First-principles data

At the r2SCAN meta-GGA level, Cd3HgS4 (P3m1) (+2% uniaxial strain along [11-20]) shows a lattice constant a of 4.166 Å, a lattice constant c of 13.51 Å, a density of 5.366 g/cm³, a mean distance to the nearest neighbour of 2.553 Å, a shortest distance from Hg to its first shell of neighbours of 2.568 Å and a longest distance from Hg to its first shell of neighbours of 2.577 Å.
According to DFT (PBE), Mo2Ru5Co (Amm2) (-1% equibiaxial strain in (010)) has a lattice constant a of 4.264 Å, a lattice constant b of 5.490 Å, a lattice constant c of 9.331 Å, a density of 11.50 g/cm³, a mean distance to the nearest neighbour of 2.636 Å and a shortest distance from Ru to its first shell of neighbours of 2.620 Å.